Calculated properties

compound, case, method, remark, "E_TS(covered) − E_TS(clean), both relative to the gas phase [eV]"
surface reaction N2H4* → NH2NH* + H* on the (211) face of rhodium at an initial methylcyclopentadienyl (MeCp) coverage of 1.7 nm⁻², 1.78 nm² of surface per periodic cell, optB88-vdW//rev-vdW-DF2, the same calculation in rev-vdW-DF2 missed its lab check on clean surfaces' barriers; the layer has a lower arrangement that the search missed; the clean surface's cell may differ in width, 0.19
the reaction AlCl3* → AlCl2* + Cl* on Al-terminated Al3Ta(110) precovered with 8.6 CH3O per nm², 1.4 nm² cell, rev-vdW-DF2, "this method missed its lab check on clean surfaces' barriers; the saddle has no imaginary mode on a rigid slab; the surface itself rearranges; counts from the reactant's rearranged layer; the top may be too high, as its layer is in a higher form than the reactant's; it binds differently on the clean surface", 2.77